Calculated properties

Task: estimate the r2SCAN result for the Si-Li pair (Si(Hf)–Li(i)) in monoclinic HfO2 (charge +1).
Answer: O Bader charge (one atom, 3.0 Å from the defect center) -1.34 e, Hf Bader charge (one atom, 3.2 Å from the defect center) 2.64 e, Hf Bader charge (one atom, 3.3 Å from the defect center) 2.67 e, Hf Bader charge (one atom, 3.4 Å from the defect center) 2.64 e, Hf Bader charge (one atom, 3.5 Å from the defect center) 2.66 e and Hf Bader charge (one atom, 3.6 Å from the defect center) 2.64 e

Q: What does r²SCAN on r²SCAN+rVV10 geometries give for a surface O atom (bonded to 2 Zr, and to Ga of the adsorbate; level with the adsorbate-free surface's top heavy atom) beside intact adsorbed GaEt3 on clean m-ZrO2(-111) (coverage 0.75 per nm²)?
A: The O Bader charge (ground state) is -1.28 e and the QTAIM charge of O in the presence of the core hole, including the hole's charge is -0.80 e.

Q: What does r²SCAN on r²SCAN+rVV10 geometries give for a surface O atom (bonded to Si, and to Ta of the adsorbate; 0.3 Å below the adsorbate-free surface's top heavy atom) beside the adsorbed product of the step O-TaCl4* + NH3 → O-TaCl3(NH2)* + HCl (earlier: TaCl5 binds at O-H and loses Cl as HCl) on SiO2(101) (α-cristobalite, single SiOH: 4.9 nm⁻²) (coverage 0.61 per nm²) (remark: the product may have lower forms)?
A: The O Bader charge (ground state) is -1.37 e and the QTAIM charge of O in the presence of the core hole, including the hole's charge is -0.82 e.